G0W0 with spin-orbit coupling gives Rb2(SeH)I (P21/m) a calculated energy gap of 5.49 eV.